Computed values

Crystal	Symmetry	Case	Theory	Remark	ΔE with respect to the FM-initialized state [meV per V atom]
AlVNb2O8	Cm, monoclinic	no spin	TM	doubtful: it includes the strain energy of another functional's geometry	806.5
ZrVSi2O7	C2	spins alternating (110) planes	mBEEF	doubtful: it includes the strain energy of another functional's geometry	1.69
Cs2KVBr6	Fm-3m, cubic	spins alternating (001) planes	PBEsol+SOC	doubtful: it includes the strain energy of another functional's geometry	17.90
PbVS3	Cmc21	spins alternating (100) planes	DFT (r2SCAN)	doubtful: it includes the strain energy of another functional's geometry	12.57
Ta5VPt2	P-4m2, tetragonal	spins alternating (110) planes	TM	doubtful: it includes the strain energy of another functional's geometry	24.39
WV2S2Se4	P3m1, trigonal	spins alternating (11-20) planes	r2SCAN+D3(BJ)	doubtful: it includes the strain energy of another functional's geometry	108.0
V2SnO6	P-31m, trigonal	no spin	RPA@r2SCAN	-	126.2
Zr2VAl3	R-3m, rhombohedral	spins alternating (10-11) planes	DFT (r2SCAN)	doubtful: it includes the strain energy of another functional's geometry	-30.23
SnV2S6	C2/m, monoclinic	no spin	rev-vdW-DF2	-	4.88
CsVSe2	C2/c, monoclinic	spins alternating (010) planes	DFT (LDA)	doubtful: it includes the strain energy of another functional's geometry	-1.74
La5V2O12	C2/m, monoclinic	no spin	DFT (PBEsol)	-	65.14
VSnPtSe6	Cm, monoclinic	spins alternating (001) planes	r2SCAN+D3(BJ)	doubtful: it includes the strain energy of another functional's geometry	14.64